Simulation summary

| crystal | space group | functional | frequency of the lowest Γ-point optical mode (negative values denote imaginary frequencies) [cm⁻¹] | phonon-limited basal-plane resistivity at 300 K [μΩ·cm] | c-axis electron-phonon resistivity at 300 K [μΩ·cm] | dimensionless electron–phonon coupling λel-ph | mean free path le of conduction electrons at 300 K [nm] |
|---|---|---|---|---|---|---|---|
| MgTi2Mo | P4/mmm | PBEsol | 128.8 | 52.56 | 54.55 | 0.724 | 2.931 |